Crystal; Space group; Functional; Remark; Formation enthalpy [eV atom⁻¹]
NbOIBr; P1; r2SCAN+D3(BJ); -; -1.76
ScY4N5; I4/m, No. 87; r²SCAN; -; -1.98
Mg2CdHgSe4; I-42m, No. 121; PBEsol; -; -0.79
YScIn2N4; P4mm, No. 99; vdW-DF3-opt1; -; -0.98
NbPt2; Immm, No. 71; LAK; doubtful: it includes the strain energy of another functional's geometry; -0.76
PdCu5; Cmmm, No. 65; AM05; doubtful: it includes the strain energy of another functional's geometry; -0.06
Zn5CdS4Te2; Cm, No. 8; HSE06; -; -0.78
Sn2AlNbO6; Pmm2, No. 25; optB86b-vdW; doubtful: it includes the strain energy of another functional's geometry; -2.33